Computed values

Task: estimate the DFT (LDA) result for a Va_Sb^× center (site 3 of 4) in triclinic ordered Sb2Se0.5Te2.5 (P1) (30-site supercell, all Δμ = 0 relative to the elemental phases) (remark: doubtful: it includes the strain energy of another functional's geometry).
Answer: E_f 1.5 eV

Q: What does DFT (r2SCAN) give for an O_i^× center in tetragonal ordered Zn2Ge0.5Si0.5O4 (I-4) (42-site supercell, all Δμ = 0 relative to the elemental phases)?
A: The E_f is 2.1 eV.

Task: estimate the SevenNet-0 (machine-learned potential) result for a Va_Ag^× center in chalcopyrite GaAgS2 (32-site supercell, all Δμ = 0 relative to the elemental phases).
Answer: E_f 0.5 eV

Task: estimate the PET-OMAD-S (machine-learned potential) result for a neutral Au vacancy in AuCu3 (P-6m2) (36-atom cell, Au-rich).
Answer: E_f 0.4 eV

Q: What does DFT (PBEsol) give for a Va_N^× center (next to 3 Hf and 3 Zr) in trigonal Zr2HfN3 (P-3m1) (24-site supercell, all Δμ = 0 relative to the elemental phases)?
A: The E_f is 3.6 eV.

Q: What does DFT (r2SCAN) give for a Va_O^× center (site 2 of 4) in tetragonal TaFeLaKO6 (P4mm) (30-site supercell, all Δμ = 0 relative to the elemental phases) (remark: not the ground state; doubtful: it includes the strain energy of another functional's geometry)?
A: The E_f is 5.0 eV.

Q: What does DFT (PBE) give for a Va_O^× center in ferroelectric TaLiO3 (40-site supercell, all Δμ = 0 relative to the elemental phases)?
A: The E_f is 6.4 eV.

Q: What does PET-OMat-S+D3(BJ) (machine-learned potential) give for a Cu_i^× center in hexagonal ordered W0.75Mo0.25S2 (P-6m2) (48-site supercell, all Δμ = 0 relative to the elemental phases)?
A: The E_f is 1.1 eV.

Q: What does PET-OMAD-S (machine-learned potential) give for a neutral Nb-on-Mo antisite (site 1 of 2) in NbWMo2S8 (P1) (24-atom cell, from the pure elements) (remark: doubtful: it includes the strain energy of another functional's geometry)?
A: The E_f is -0.2 eV.

Q: What does DFT (PBEsol) give for a Va_Sb^× center (site 3 of 3) in a sheet of BiSb3Te6 (20-site supercell, all Δμ = 0 relative to the elemental phases)?
A: The E_f is 1.8 eV.

Q: What does DFT (PBE) give for a Sc_In^× center in trigonal InCu2ScO4 (P-3m1) (in-plane strain: -1% biaxial, plane: (0001), cell size: 32 atoms, μ_i = μ_i(pure element))?
A: The E_f is -4.8 eV.

Q: What does MACE-MPA-0+D3(BJ) (machine-learned potential) give for a Va_S^× center in orthorhombic AgNa3S2 (Ibam) (24-site supercell, all Δμ = 0 relative to the elemental phases)?
A: The E_f is 3.9 eV.

Q: What does SevenNet-0 (machine-learned potential) give for a Va_Si^× center in stishovite (SiO2) (P4_2/mnm) (O-rich case, periodic cell with 24 atoms)?
A: The E_f is 6.8 eV.

Q: What does SevenNet-l3i5 (machine-learned potential) give for an In_Cd^× center in tetragonal In2CdSe4 (P-42m) (28-site supercell, all Δμ = 0 relative to the elemental phases)?
A: The E_f is 0.0 eV.

Task: estimate the rSCAN result for a Sc_Ga^× center (site 1 of 6) in triclinic Ga6AlScO12 (P1) (40-site supercell, all Δμ = 0 relative to the elemental phases) (remark: doubtful: it includes the strain energy of another functional's geometry).
Answer: E_f -4.5 eV

Task: estimate the rev-vdW-DF2 result for a H_i^× center in hexagonal GaNb2C (P6_3/mmc) (32-site supercell, all Δμ = 0 relative to the elemental phases) (remark: doubtful: it includes the strain energy of another functional's geometry).
Answer: E_f 0.5 eV

Q: What does DFT (PBE) give for a Va_Ge^× center (site 1 of 9) in rhombohedral ordered Ge0.9Si0.1 (R3m) (Si-rich case, periodic cell with 30 atoms) (remark: doubtful: it includes the strain energy of another functional's geometry)?
A: The E_f is 1.9 eV.

Task: estimate the DFT (PBEsol) result for a neutral Pt vacancy in L12 YPt3 (Pm-3m) (32-atom cell, Pt-rich) (remark: doubtful).
Answer: E_f 1.7 eV

Q: What does rVV10 give for a Va_Br^× center (site 1 of 3) in a sheet of In2Bi2As3Br3 (20-site supercell, all Δμ = 0 relative to the elemental phases)?
A: The E_f is 2.3 eV.

Q: What does PBE+D3(BJ) give for a Va_As^× center (site 6 of 8) in monoclinic ordered Ga0.5Al0.5As (Cm) (32-site supercell, all Δμ = 0 relative to the elemental phases) (remark: doubtful: it includes the strain energy of another functional's geometry)?
A: The E_f is 3.5 eV.

Task: estimate the PBE+D3(BJ) result for a neutral Zr-on-Mo antisite in ZrMoS4 (P-6m2) (24-atom cell, from the pure elements).
Answer: E_f -1.3 eV

Task: estimate the DFT (PBEsol) result for an Al_Y^× center in trigonal Al2YGe2 (P-3m1) (30-site supercell, all Δμ = 0 relative to the elemental phases).
Answer: E_f 2.9 eV

Q: What does PBE+D3(BJ) give for a neutral Se-on-Mo antisite (next to 6 Se) in MoSeTe (P-6m2) (24-atom cell, from the pure elements)?
A: The E_f is 4.3 eV.

Task: estimate the DFT (PBE) result for a Va_Pd^× center (12-fold site) in tetragonal CdPd5As (P4/mmm) (28-site supercell, all Δμ = 0 relative to the elemental phases) (remark: doubtful: it includes the strain energy of another functional's geometry).
Answer: E_f 1.0 eV

Task: estimate the DFT (LDA) result for a Nb_Ta^× center in monoclinic ordered Ta0.25Nb0.75P (C2) (32-site supercell, all Δμ = 0 relative to the elemental phases) (remark: doubtful: it includes the strain energy of another functional's geometry).
Answer: E_f -0.2 eV

Task: estimate the DFT (PBEsol) result for a Va_N^× center (site 1 of 3) in rhombohedral ordered Hf0.2Ti0.8N (R-3m) (40-site supercell, all Δμ = 0 relative to the elemental phases).
Answer: E_f 3.0 eV

Task: estimate the r²SCAN+rVV10 result for a Mo_Te^× center (next to 3 W) in hexagonal ordered W0.5Mo0.5Te2 (P-6m2) (24-site supercell, all Δμ = 0 relative to the elemental phases) (remark: doubtful: it includes the strain energy of another functional's geometry).
Answer: E_f 4.2 eV

Task: estimate the DFT (PBE) result for a Va_Pb^× center in rhombohedral CdPbSeTe (R3m) (in-plane strain: -0.5% biaxial, plane: (0001), cell size: 28 atoms, μ_i = μ_i(pure element)).
Answer: E_f 1.6 eV

Task: estimate the optB88-vdW result for a Va_Te^× center in trigonal WTaS3Te (P3m1) (24-site supercell, all Δμ = 0 relative to the elemental phases) (remark: doubtful: it includes the strain energy of another functional's geometry).
Answer: E_f 1.5 eV

Q: What does MACE-MPA-0 (machine-learned potential) give for a neutral Cl interstitial in beta-TiCl3 (P63/mcm) (24-atom cell, Ti-rich) (remark: doubtful: it includes the strain energy of another functional's geometry)?
A: The E_f is 3.1 eV.

Q: What does DFT (LDA) give for a Va_Mo^× center (site 4 of 4) in trigonal MoSTe (P3m1) (36-site supercell, all Δμ = 0 relative to the elemental phases) (remark: doubtful: it includes the strain energy of another functional's geometry)?
A: The E_f is 2.7 eV.

Task: estimate the DFT (PBEsol) result for a N_i^× center in monoclinic ordered Hf0.6Zr0.4N (C2/m) (30-site supercell, all Δμ = 0 relative to the elemental phases) (remark: doubtful: it relaxed to a cell whose proportions differ from the given one's by over 8%).
Answer: E_f 2.8 eV